orthorhombic strontium calcium tin oxide SrCaSn2O6(010) in Pmn21, no. 31 (2 O termination above Ca, from the bulk band edges) was studied in r²SCAN, where its IP equals 7.16 eV.
Within HSE, a (010) slab of monoclinic nickel ultraphosphate (NiP4O11) in P21/c, no. 14 (O termination above O and O, from the bulk band edges) is found to have an IP of 9.60 eV.
triclinic barium strontium cobalt oxide BaSr3Co4O12(011) in P1, no. 1 (BaSr termination above 2 O, from the bulk band edges) was studied in r²SCAN+U, where its IP equals 4.33 eV.
rhombohedral CdMgSSe(11-20) in R3m, no. 160 (CdMgSSe termination above CdMgSSe, from the bulk band edges) was studied in HSE, where its IP equals 6.21 eV.
monoclinic NaBC6H3F5(100) in P21, no. 4 (HF termination above F, from the bulk band edges) was studied in r²SCAN+rVV10, where its IP equals 6.14 eV.
Within HSE, monoclinic KVO2(SO4)·3H2O(001) in P21, no. 4 (OH termination above O, from the bulk band edges) is found to have an IP of 8.51 eV.
Within HSE, a (11-1) slab of monoclinic zinc tungsten oxide (ZnWO4) in P21/c, no. 14 (2 O termination above O, from the bulk band edges) is found to have an IP of 7.69 eV.
Within r²SCAN, orthorhombic cadmium beryllium sulfide CdBeS2(100) in Pmc21, no. 26 (CdS termination above BeS, from the bulk band edges) is found to have an IP of 5.69 eV.
Within r²SCAN+U+rVV10, hexagonal potassium molybdenum bromide K3Mo2Br9(10-11) in P63/m, no. 176 (Br termination above K, from the bulk band edges) is found to have an IP of 6.33 eV.
Within HSE, tetragonal barium strontium bismuth oxide Ba2Sr2Bi2O(100) in I4/mmm, no. 139 (Ba2Sr2Bi2O termination above Ba2Sr2Bi2O, from the bulk band edges) is found to have an IP of 3.29 eV.
Within r²SCAN+U+rVV10, the (010) surface of Ni(N2H5)2(SO4)2 in P-1 (ending in H over O, from the bulk band edges) is found to have an IP of 6.56 eV.
trigonal strontium silver sulfide SrAg2S2(0001) in P-3m1, no. 164 (Ag termination above S, from the bulk band edges) was studied in HSE, where its IP equals 5.39 eV.